According to r2SCAN+rVV10, a free-standing (111) film of 6 cation layers cut from polar orthorhombic (Pca21) HfO2 (polar axis c, 1×2 cell, with 2 × (OH⁻ added on the positive face and H⁺ added on the negative face), doped with 2 La for Hf and 1 O vacancy per 90 Å² cell, dopants in the outermost cation layer at the polarization's positive face) (remark: not checked against measurements) has a solution energy (taking up hexagonal La2O3 and giving off monoclinic HfO2) of -1.570 eV per La.
According to PBEsol on r2SCAN+rVV10 geometries, a free-standing (-111) film of 6 cation layers cut from monoclinic (P21/c) Hf0.5Zr0.5O2 (Hf and Zr in alternate planes, bare, doped with 1 La for Hf and 1 F for O per 44 Å² cell, dopants in the middle layers) (remark: not checked against measurements) has a solution energy (taking up hexagonal La2O3 and HF and giving off monoclinic HfO2 and H2O) of 0.123 eV per La and a magnitude of the change on doping in the vacuum-level step of 0.33 eV.
At the PBEsol on r2SCAN+rVV10 geometries level, a free-standing rutile (P42/mnm) GeO2(110) slab with 6 cation layers (2×1 cell, bare, doped with 2 La for Ge and 1 O vacancy per 36 Å² cell, dopants in the outermost cation layer) (remark: not checked against measurements) shows a solution energy (taking up hexagonal La2O3 and giving off rutile GeO2) of -0.223 eV per La and a change on doping in the vacuum-level step (face near the dopants minus far face) of -3.34 eV.
At the r2SCAN on r2SCAN+rVV10 geometries level, a free-standing ZrO2 slab (parent phase: monoclinic P21/c, orientation: (001), cation layers: 6) (2×1 cell, bare, doped with 1 La for Zr and 1 interstitial H per 54 Å² cell, dopants in the second cation layer) (remark: not checked against measurements) shows a solution energy (taking up hexagonal La2O3 and H2O and giving off monoclinic ZrO2) of -0.636 eV per La and a change on doping in the vacuum-level step (face near the dopants minus far face) of -0.31 eV.
At the one-shot HSE06 on r2SCAN+rVV10 orbitals and geometries level, an unsupported ultrathin film of alpha-phase Al2O3 (corundum, R-3c) consisting of 7 cation layers parallel to (0001) (indexed on a 4.8 × 4.8 × 13.0 Å cell, 2×2 cell, bare, doped with 1 La for Al per 78 Å² cell, dopants in the middle layers) (remark: not checked against measurements) shows a solution energy (taking up hexagonal La2O3 and giving off corundum) of 4.519 eV per La.